Simulation summary

- MgCu2-type Ni₂Ce, substitutional lanthanum on the cerium site (La_{Ce}), 1 of 8 replaced: LDA (VWN) density of electronic states g(E) within roughly 0.4 eV on either side of the Fermi level 1.976 states/eV per atom
- Ag₇Au₃ [P1̄], substitutional indium on the gold site (In_{Au}) (next to 10 Ag and 2 Au), 1 of 9 replaced: DFT-PBEsol density of electronic states g(E) within roughly 0.4 eV on either side of the Fermi level 0.260 states/eV per atom
- Al₅Ge [Cmmm]: DFT (LDA) density of electronic states g(E) within roughly 0.4 eV on either side of the Fermi level 0.406 states/eV per atom
- PdPtSi [Pnma]: DFT-r2SCAN density of electronic states g(E) within roughly 0.4 eV on either side of the Fermi level 0.178 states/eV per atom
- ZnAuHf₄C₂ [P6̄m2]: r2SCAN+D3(BJ)-ATM density of electronic states g(E) within roughly 0.4 eV on either side of the Fermi level 0.544 states/eV per atom
- Al₁₂WNb₂Ti [Cmm2], neutral titanium on the aluminum site (Ti_{Al}) (next to 8 Al, 2 Ti and 2 W), 48 atoms per supercell: DFT-PBEsol density of electronic states g(E) within roughly 0.4 eV on either side of the Fermi level 0.288 states/eV per atom
- Mo2STe2Se [Pm]: DFT (LDA) density of electronic states g(E) within roughly 0.4 eV on either side of the Fermi level 0.358 states/eV per atom
- Cu₆TiGeSe₈ [I4̄m2], substitutional tellurium on the selenium site (Te_{Se}) (next to 3 Cu and 1 Ti), 1 of 16 replaced: DFT-r2SCAN density of electronic states g(E) within roughly 0.4 eV on either side of the Fermi level 0.535 states/eV per atom
- B2 CuPd [Pm3̄m], substitutional germanium on the copper site (Ge_{Cu}), 1 of 16 replaced: DFT-r2SCAN density of electronic states g(E) within roughly 0.4 eV on either side of the Fermi level 0.535 states/eV per atom
- Co₅Fe₃ [P4mm], substitutional chromium on the iron site (Cr_{Fe}) (site 1 of 3), 1 of 12 replaced: DFT-r2SCAN density of electronic states g(E) within roughly 0.4 eV on either side of the Fermi level 0.681 states/eV per atom, spin polarization near E_F -51.89 %, net spin magnetization integrated over the cell 71.39 μ_B, largest single-site spin moment (m_max) 3.055 μ_B
- AgCuAl6 [Fm-3m], neutral O interstitial, 32-atom cell: TM density of electronic states g(E) within roughly 0.4 eV on either side of the Fermi level 0.358 states/eV per atom
- Nb₂SC MAX phase [P6₃/mmc], neutral carbon monovacancy (V_{C}), 32 atoms per supercell: DFT-PBEsol density of electronic states g(E) within roughly 0.4 eV on either side of the Fermi level 0.425 states/eV per atom